Simulation summary

| crystal | symmetry | functional | remark | formation energy per atom [eV per atom] | experiment |
|---|---|---|---|---|---|
| Ir2P2TeS | P21 | r2SCAN+D3(BJ)-ATM | - | -0.68 | - |
| Al$_{4}$N$_{3}$P | Pm-3m, no. 221 | DFT-r2SCAN | - | -0.61 | - |
| Cu$_{3}$P | P6$_{3}$22, no. 182 | DFT-r2SCAN | - | 0.11 | Cu3P (P63cm): formation enthalpy -32 kcal/mol |
| TaWCu2 | Pm | DFT-r2SCAN | - | 0.20 | - |
| Cl$_{6}$HgPb | R-3, no. 148 | PET-MAD-S 1.6+D3(BJ) (machine-learned potential) | - | -0.82 | - |
| Y3IrPd2Al3 | P-62m | TM | doubtful: it includes the strain energy of another functional's geometry | -0.82 | - |
| CaMg$_{3}$Te$_{4}$ | Pm-3m, no. 221 | DFT (LDA) | - | -1.02 | - |
| Hg$_{3}$S$_{7}$SeZn$_{5}$ | P3m1, no. 156 | DFT-r2SCAN | - | -0.66 | - |
| Ag$_{2}$PbSe$_{2}$ | P-3m1, no. 164 | revTPSS | - | -0.19 | - |
| HfInPd$_{2}$ | P4/mmm, no. 123 | TPSS | - | -0.64 | - |
| Ca2Mg2Au4AlGa | C222 | DFT-HSE06 | - | -0.60 | - |
| CoH$_{6}$Sc | R-3m, no. 166 | GAM | - | 0.15 | - |